DFT results

the gas-phase dissociative electron attachment e⁻ + ZnCl(dmae) → ZnCl⁻ + dmae (dmae: 2-dimethylaminoethoxo) was studied in B2GP-PLYP-D3(BJ)//ωB97X-D3(BJ) (remark: not checked against measurements), where its thermochemical reaction threshold ΔE(0 K) equals 2.28 eV.
Within r2SCAN with HSE06 band edges, W(Ga) in gallium phosphide is found to have an E_ZPL (electron capture, initial charge +1) of 1.23 eV, a reorganisation energy λ for electron capture by a centre of charge +1 of 0.15 eV, a mean energy of the phonons coupled to electron capture by a center of charge +1 of 32 meV, a lower bound to the Huang-Rhys S factor for electron capture at a centre in charge state +1 of 4.6, a classical barrier for nonradiative electron capture in the +1 charge state of 1.96 eV and an emission bandwidth at room temperature for electron capture by a center of charge +1 of 0.22 eV.
Within rev-vdW-DF2//r2SCAN+rVV10, the removal of one surface atom as SiCl4(g) on Si(111):H with one H on every top-layer Si atom, after uptake of 5.2 HCl per nm² (in-plane supercell area: 1.15 nm2) (remark: not checked against measurements; a rebuilt layer, which a real surface needn't reach; an upper bound) is found to have a lowest-energy removal cost among the sites examined, any ligands taken off the surface of 1.45 eV.
a free-standing α-Al₂O₃(112̄0) slab (corundum, R3̄c) with 6 cation layers (reference cell for hkl: 4.8 × 4.8 × 13.0 Å, adsorbate loading per face: 2 NH₃ per 36 Å²) was studied in r2SCAN+rVV10 (remark: not checked against measurements; the lowest empty level may be a vacuum state; sensitive to the arrangement of H; the k-mesh can miss a band edge), where its mean of the top- and bottom-surface EAs equals 0.57 eV and its calculated E_gap (counting any surface states) equals 4.4 eV.
Within r2SCAN-D4//ωB97X-D3(BJ), the electron-impact fragmentation of Ge(OH)₃ gas into the positive ion Ge(OH)₂⁺ and the negative ion OH⁻ (remark: not checked against measurements) is found to have a thermochemical reaction threshold ΔE(0 K) of 10.07 eV.
tungsten impurity at the Σ5 (310)[001] symmetric tilt boundary in fcc rhodium (taking the place of rhodium atoms, 1.09 solute atoms per square nanometre) was studied in LAK + Landauer transport (remark: the same calculation in r2SCAN missed its lab check on pure metals' clean boundaries; may not be converged), where its ΔγGB (specific resistance change from the clean GB) equals 0.034 fΩ m², its RA product equals 0.536 fΩ m², its average electron reflection coefficient equals 56.1 % and its Landauer–Büttiker conductance per unit area equals 1.046 ×10¹⁵ S/m².
Within r2SCAN, interstitial O in Ir in Fm-3m (most stable site, O next to 4 Ir) is found to have a lowest of the three local vibrational mode energies of O (host atoms fixed) of 84 meV, a ħω_2 of O in the frozen host (ω1 ≤ ω2 ≤ ω3) of 84 meV and a highest vibrational mode energy ħω of O (host atoms fixed) of 84 meV.
Within PBE0-D3(BJ), the gas-phase reaction AlCl2(NMe2) → AlCl(NMe2) + Cl (remark: not checked against measurements) is found to have a BDE_298 of 482.5 kJ/mol and an entropy change of the reaction at 298 K and 1 bar of 141 J/(mol K).
the gas-phase reaction between MoO₂Cl₂ and H₂O yielding the addition product MoO(OH)₂Cl₂ was studied in PW6B95-D3(BJ)//ωB97X-D3(BJ) (remark: not checked against measurements), where its H(TS) − H(separated reactants) at 298 K on the singlet (S = 0) surface equals 73.9 kJ/mol.
the gas-phase reaction PH2(SiMe3) → PH + SiHMe3 was studied in r2SCAN-D4//PBE0-D3(BJ) (remark: not checked against measurements), where its reaction enthalpy ΔHr at T = 298 K equals 240.9 kJ/mol.
Within rev-vdW-DF2//r2SCAN+rVV10, the reaction AlMe3 → AlMe2* + Me* (AlMe3 = trimethylaluminium) at a full inhibitor layer of (dimethylamino)trimethylsilane (bound by SiMe3(NMe2) → SiC5H14N* + ½ H2; 1.9 per nm²) on bare Ru(0001) (1.57 nm² cell) (remark: not checked against measurements; other bonds change too; the inhibitors move aside, over an unknown barrier) is found to have an energy change of reaction from isolated reactants to adsorbed products of -1.43 eV.
Within RPBE, a single Ru adatom on Co(0001) with Sn in a quarter of its top layer (remark: the same calculation in r2SCAN+rVV10 missed its lab check on metal adatoms; the added element's arrangement is assumed) is found to have an adatom adsorption energy, E_ads = E(slab+atom) − E(slab) − E(atom) of -4.251 eV.
CF4 adsorbed on a free sheet of graphene (coverage 0.77 per nm², intact) was studied in rev-vdW-DF2//r2SCAN+rVV10 (remark: not checked against measurements), where its Ead (negative values indicate attraction to the surface) equals -0.17 eV.
H at an interstitial site in amorphous In-Zn oxide (In:Zn = 1:5 at. ratio) (mean across sites) was studied in HSE06 (relaxed in HSE06) (remark: a learned potential made the glass; not checked against measurements), where its lowest single-hop barrier for proton transfer to another O, charge +1 equals 0.66 eV.
Interstitial Cl in TiAl3 in I4/mmm (most stable site, Cl next to 3 Al and 2 Ti, host Al displaced off the lattice sites, Cl taken from Cl2 gas) was studied in RPBE on rescaled r2SCAN geometries (remark: not checked against measurements), where its energy of solution ΔE_sol (ZPE not included) equals 3.79 eV and its heat of solution with the ZPE correction calculated in r2SCAN equals 3.83 eV.
Within ωB97M-V//ωB97X-D3(BJ), the gas-phase dissociation PbCl → Pb + Cl (remark: not checked against measurements; an atom's spin-orbit lowering may be too small) is found to have a BDE at 0 K of 3.30 eV.
gaseous TaClBr⁺ (triplet, cation of: bromochlorotantalum) was studied in ωB97X-D3(BJ), where its zero-point vibrational energy (ZPVE) equals 0.054 eV.
O-vacancy defect in a sandwich of Pt(111), amorphous ZrO₂ and Pt(111) (in amorphous ZrO₂, 7.7 Å from the outermost electrode layer at interface 1, site with 4 Zr nearest neighbours, areal density 9.9×10¹³ cm⁻²) was studied in r2SCAN (remark: one site in one model; the defect moves or rebonds away from this site; includes another atom's leaving its site; includes a wider rearrangement of the stack; a lone defect's would differ; not checked against measurements), where its formation energy with the electron reservoir at the electrode Fermi level and O₂ molecules as the atomic reservoir equals 2.40 eV, its scavenging energy for moving this site's O to an interstitial site inside the electrode (negative = favourable) equals 3.31 eV and its ΔE(O: this site → nearer interface), negative if favorable equals 0.88 eV.
Within PBEsol on rescaled r2SCAN geometries, an unsupported Ø 0.45 nm nanowire with [100] axial orientation, made of orthorhombic platinum silicide in Pnma (6 atoms per unit cell, composition Pt₃Si₃) (remark: partly reconstructed from the ideal cut) is found to have a smeared DOS at EF (Fermi level inside the gap) of 0.0018 states/(eV atom).
a Pca2_1 Hf₀.₅Zr₀.₅O₂ (011) slab in vacuum (8 cation layers) (spontaneous polarization along c, Hf/Zr/Hf/Zr plane sequence, 3 H₂O/37 Å² adsorbed on each face, 1 H⁺/37 Å² shifted from the + face to the − face) was studied in r2SCAN+rVV10 (remark: not checked against measurements), where its mean cation–anion bond length in cation layer 1 (numbered from the positively polarized face) equals 2.113 angstrom, its mean cation–anion bond length in cation layer 2 (numbered from the positively polarized face) equals 2.151 angstrom, its mean cation–anion bond length in cation layer 3 (numbered from the positively polarized face) equals 2.139 angstrom, its mean cation–anion bond length in cation layer 4 (numbered from the positively polarized face) equals 2.140 angstrom, its mean cation–anion bond length in cation layer 5 (numbered from the positively polarized face) equals 2.140 angstrom and its mean cation–anion bond length in cation layer 6 (numbered from the positively polarized face) equals 2.142 angstrom.
Within binary-encounter-Bethe (BEB) theory on Hartree-Fock orbitals with an ωB97M-V threshold, gaseous Si(O)MeCl (name: chloro(methyl)oxosilicon) (remark: not checked against measurements) is found to have a maximum total electron ionization cross section σ_max of 9.71 Å² and an energy of the electron-impact ionisation cross-section maximum of 78 eV.
Within LAK on r2SCAN geometries, an O vacancy (charge +1; the missing O was bonded to 2 In and 1 Ga; nearest metals Ga at 1.8 Å, In at 2.1 Å, Zn at 3.3 Å, In at 3.5 Å and In at 3.7 Å) in low-density non-crystalline InGaZnO₄ (mass density 4.75 g/cm³) (remark: not checked against measurements; a learned potential made the glass; this form is never the stable one in HSE06) is found to have a standard deviation of the complete electron paramagnetic resonance line shape from hyperfine coupling to indium, gallium and hydrogen nuclei of 135.0 mT, a standard deviation of the complete electron paramagnetic resonance line shape from hyperfine coupling to all indium, gallium and hydrogen nuclei but the single largest contributor of 40.9 mT and an effective fraction of the ~170-atom cell over which the spin is delocalised (participation ratio) of 0.049.
Within PBEsol ΔSCF on r2SCAN geometries, the Al(Sn)–Ta(Sn) center in rutile tin dioxide (charge 0, atom: O with 1 Ta at 1.95 Å, 1 Al at 2.08 Å and 1 Sn at 2.10 Å, 1.9 Å from the defect) (remark: such values missed their lab check) is found to have an EB(O 1s) − EB(O 1s, perfect crystal) of 0.06 eV.
the elementary step SiH₄* + F* ⟶ SiH₃* + HF* on F-precovered Mo(110) at 10.7 F per nm² (periodic surface cell of 1.12 square nanometres) was studied in harmonic transition-state theory on r2SCAN+rVV10//rev-vdW-DF2 (remark: the same calculation in rev-vdW-DF2 missed its lab check on clean surfaces' barriers; the layer rearranges into a higher form than its reference, and a lower one may exist; an adsorbed state may be short-lived; it may split as it lands; the layer has a lower arrangement that the search missed; the barrier may be too high, as the path starts above the reactants' lowest state; only an estimate, as no saddle converged), where its log10 of the forward rate coefficient in s⁻¹ per surface site at 200 °C, for unit coverages of the reactants equals -8.2, its log10 of the forward rate coefficient in s⁻¹ per surface site at 300 °C, for unit coverages of the reactants equals -4.5 and its log10 of the forward rate coefficient in s⁻¹ per surface site at 400 °C, for unit coverages of the reactants equals -1.9.